{"compound": "Fr2TlCeF6", "space_group": "Fm-3m, #225", "method": "r²SCAN+U", "net moment [μB per atom]": 0.10}
{"compound": "Y2Co15Al2", "space_group": "R-3m, #166", "method": "r²SCAN", "net moment [μB per atom]": 1.23}
{"compound": "Ruddlesden–Popper Sr4Ru3O10", "space_group": "Cmce, #64", "method": "r²SCAN", "net moment [μB per atom]": 0.35}
{"compound": "Li2RuO3", "space_group": "C2/m, #12", "method": "r²SCAN", "net moment [μB per atom]": 0.00}
{"compound": "Nb7Fe3B8", "space_group": "P6/mmm, #191", "method": "r²SCAN", "net moment [μB per atom]": 0.12}
{"compound": "CrNb2Se2S4", "space_group": "Pm", "method": "r²SCAN+rVV10", "net moment [μB per atom]": 0.00}
{"compound": "Cs3CuHg2Cl9", "space_group": "P-3m1", "method": "r²SCAN+rVV10", "net moment [μB per atom]": 0.00}
{"compound": "Tl4USe4", "space_group": "C2/m", "method": "r²SCAN+rVV10", "net moment [μB per atom]": 0.22}
{"compound": "CoPtZn6", "space_group": "Fmmm, #69", "method": "r²SCAN", "net moment [μB per atom]": 0.00}
{"compound": "Rb3CdNp2O9", "space_group": "P3m1, #156", "method": "r²SCAN+U", "net moment [μB per atom]": 0.00}
{"compound": "Co5Si", "space_group": "Cmmm, #65", "method": "r²SCAN", "net moment [μB per atom]": 1.42}
{"compound": "BaAgNpSe3", "space_group": "Cmcm", "method": "r²SCAN+rVV10", "net moment [μB per atom]": 0.67}
{"compound": "ZrRuRhSn", "space_group": "F-43m, #216", "method": "r²SCAN", "net moment [μB per atom]": 0.25}
{"compound": "TiNi9In2", "space_group": "P4/mmm, #123", "method": "r²SCAN", "net moment [μB per atom]": 0.14}
{"compound": "K3Np2TiS6", "space_group": "C2/m, #12", "method": "r²SCAN", "net moment [μB per atom]": 0.75}
{"compound": "Ga4NbO8", "space_group": "C2/m", "method": "r²SCAN", "net moment [μB per atom]": 0.00}